When a substitutional Sb impurity at the Al site in corundum (Al2O3) (charge -1, spin 1/2, about C3 symmetry, nucleus: Al with 6 O at 1.90 to 1.94 Å, 3.13 Å from the atom with the most spin) is calculated with PBEsol on HSE06 geometries (remark: the isotropic part lacks core polarization), the isotropic ²⁷Al hyperfine coupling a is -4.09 MHz and the axial ²⁷Al hyperfine coupling b (A∥ = a + 2b) is 0.55 MHz.
When Si segregated at the Σ3 (112)[1-10] symmetric tilt grain boundary in fcc Cu (one solute atom per 0.63 nm²) is calculated with RPBE (remark: only its sign in r2SCAN was checked against measurements), the Rice-Wang change in the work of separation per solute atom (negative if embrittling) (solute left where the cleavage finds it) is -0.11 eV.
When V_O in amorphous In-Ga-O (In:Ga = 1:1 at. ratio) (180-atom sample no. 6) is calculated with HISS + transition-state theory with r²SCAN prefactors (remark: a learned potential made the glass; not checked against measurements), the activation energy of the defect's diffusivity (charge +2, 100 to 400 °C) is 1.67 eV and the log10 of the diffusivity's Arrhenius prefactor in cm²/s (charge +2, 100 to 400 °C) is -0.9.
We ran r2SCAN on an O-site vacancy in monoclinic Ga2O3 (on the O site with 4 Ga neighbours at a mean 2.01 Å, net spin 0 μB at charge +2 and 1 μB at charge +1, in a metastable form at charge +1) (remark: one charge is never the lowest (negative U); from an extrapolated curve; such values missed their lab check) and found that its relaxation energy (charge +1, from the geometry of charge +2) is 0.69 eV and its Huang Rhys factor (charge +1, from the geometry of charge +2) is 25.
When monoclinic (P21/c) Hf0.5Zr0.5O2 with Y on 3.12% of the cation sites, Gd on 3.12% of the cation sites and compensating vacancies on 1.56% of the O sites (stress-free, one quasi-random Hf15Zr15YGdO63 cell) is calculated with LDA (remark: not checked against measurements), the shortest edge of the pseudocubic cell is 5.105 Å, the middle edge of the pseudocubic cell is 5.167 Å and the longest edge of the pseudocubic cell is 5.258 Å.
When AlCpI adsorbed on Al-terminated γ-TiAl(110) is calculated with r²SCAN+rVV10//rev-vdW-DF2 (remark: the same calculation in rev-vdW-DF2 missed its lab check; the slab's lower magnetic state isn't used), the formation energy (against Al(s), CH4(g), HI(g) and H2(g)) is 3.75 eV.
When Al on Si's site in 3C-SiC (F-43m) (in its lowest form at each charge) is calculated with DD-r²SCAN (remark: not checked against measurements), the isotropic principal value of the elastic dipole (positive if it expands the crystal) (charge -1, Fermi level at the valence band top) is 5.6 eV.
When a primary S recoil in WS2 (tungsten sulfide) (2H polytype, bonded to 3 W, 150-atom cell at 0 K, at r2SCAN+rVV10's lattice, kicked about 3° off the line of one of its bonds, towards that neighbour, 3° from pointing at a bonded neighbour, 47° from the c axis, on a line that passes 0.1 Å from the W atom 2.4 Å ahead, one trajectory after a recoil of 17.2 eV) is calculated with r²SCAN molecular dynamics, the distance of the struck atom from its site (at 4.48 fs) is 0.45 Å, the distance of the struck atom from its site (at 5.68 fs) is 0.56 Å, the distance of the struck atom from its site (at 8.42 fs) is 0.77 Å, the distance of the struck atom from its site (at 11.9 fs) is 0.88 Å, the distance of the struck atom from its site (at 17.38 fs) is 0.67 Å and the distance of the struck atom from its site (at 26.62 fs) is 0.10 Å.
We ran r2SCAN on O on P's site in zinc-blende InP (F-43m) (charge -1) and found that its on-site force constant of O (in any direction) is 4.7 eV/Å².
We ran PBEsol on Cu substituting for Si at the Σ11 (113)[1-10] symmetric tilt grain boundary in fluorite CoSi2 (one solute atom per 0.94 nm²) (remark: not checked against measurements; the fracture surfaces are metastable) and found that its Rice-Wang change in the work of separation per solute atom (negative if embrittling) (solute at its most stable site on either fracture surface) is -0.31 eV.
We ran B2GP-PLYP-D3(BJ)//ωB97X-D3(BJ) on F-atom loss on electron ionization of gaseous GaF2 (products: GaF⁺ + F + 2 e⁻) (remark: not checked against measurements) and found that its thermochemical threshold energy at 0 K is 13.44 eV.
When the reaction ZrCl4 → ZrCl3* + Cl* at a full inhibitor layer of butanethiol (bound by BuSH → C4H9S* + ½ H2; 5.6 per nm²) on pristine (100) surface of TiN (1.78 nm² cell, gas at 10 Pa) is calculated with transition-state theory on optB88-vdW//r²SCAN+rVV10 (remark: not checked against measurements; from a constrained structure, not a true saddle; other bonds change too; the inhibitors move aside, over an unknown barrier; the reference layer relaxed to a lower form; the top may be a constrained point on the way into the layer; with estimated vibrations), the log10 of the rate constant of the reaction from the adsorbed state in s⁻¹ (250 °C) is -17.1.